| crystal | symmetry | system | method | remark | result |
|---|---|---|---|---|---|
| trigonal Cl6 Cu1 In1 Ti1 | P312 | (0001) plane strained biaxially by -1.5% | DFT (r2SCAN) | - | theoretical direct gap E_g,dir 0.457 eV |
| rhombohedral B1 Be2 H1 O3 | R-3c | (0001)-plane biaxial strain: +3%, cell clamped out of plane | mTASK | - | theoretical direct gap E_g,dir 9.753 eV |
| rhombohedral C1 Te2 | R-3c | - | r²SCAN+D3(BJ) | - | theoretical direct gap E_g,dir 1.352 eV |
| monoclinic Cd2 Pb4 Se1 Te5 | C2/m | (001) plane strained biaxially by -2% | hybrid DFT (HSE06) | doubtful | theoretical direct gap E_g,dir 0.757 eV |
| orthorhombic Cd1 Mg1 S2 | Pmc21 | - | DFT (r2SCAN) | - | theoretical direct gap E_g,dir 2.733 eV |
| monoclinic Ba2 O6 Sr1 W1 | C2/m | (010) plane strained biaxially by +1.5% | r²SCAN0 | - | theoretical direct gap E_g,dir 5.463 eV |
| orthorhombic Br3 I1 K2 Mg1 | Immm | under 1.5 GPa pressure | rSCAN | - | theoretical direct gap E_g,dir 4.544 eV |
| trigonal F6 Li2 Sn1 | P321 | (10-10) plane strained biaxially by +1% | evGW0@r²SCAN | - | theoretical direct gap E_g,dir 10.72 eV |
| wolframite InNbO4 | - | ε_[010] = +1%, uniaxial | evGW@r²SCAN | - | theoretical direct gap E_g,dir 5.524 eV; median photon energy hν for optical transitions 9.585 eV |
| monoclinic O7 Pb1 Ti3 | P21/m | uniaxially strained by +3% along [010], zero transverse strain | DFT (PBEsol) | - | theoretical direct gap E_g,dir 2.450 eV |
| LuCl3 | P63/m | on the lattice of LuBr3 | HSE06+D3 | - | theoretical direct gap E_g,dir 5.637 eV |
| tetragonal O6 Sc1 Ta1 Zr1 | P42nm | - | vdW-DF-cx | - | theoretical direct gap E_g,dir 3.405 eV |
| tetragonal Al2 Ge1 Se1 | I-42d | under 4 GPa pressure | evGW0@PBEsol | - | theoretical direct gap E_g,dir 1.902 eV |
| trigonal Ba3 Ga3 O14 Sb1 Si2 | P321 | - | M06-2X | - | theoretical direct gap E_g,dir 8.655 eV |
| monoclinic Ba2 Ge1 S8 Sn1 Sr2 | Pm | - | ωB97X | - | theoretical direct gap E_g,dir 8.229 eV |
| Sr2Ca2Bi2Se | I4/mmm | at 4 GPa | r²SCAN+rVV10 | - | theoretical direct gap E_g,dir 1.165 eV |